{"compound": "chalcopyrite CuBS2", "system": "Zn-for-Cu substitution, 6.25% Zn", "method": "DFT (r2SCAN)", "unit-cell parameter a [angstrom]": 4.991, "unit cell dimension c [angstrom]": 9.058, "mean distance between the dopant and its 4 nearest neighbours [angstrom]": 2.306, "change in cell volume per atom [%]": 0.315}
{"compound": "Sr3Ga2Sn3", "space_group": "P21/m, #11", "method": "DFT (r2SCAN)", "calculated energy gap between occupied and unoccupied states [eV]": 0.000}
{"compound": "fluorite-type PtSn2", "method": "rMS-RPBEl", "density of states within about 0.4 eV of the Fermi energy [states/eV per atom]": 0.346}
{"compound": "Ti6N5", "space_group": "C2/m, #12", "method": "DFT (PBEsol)", "bulk modulus B0 [GPa]": 249}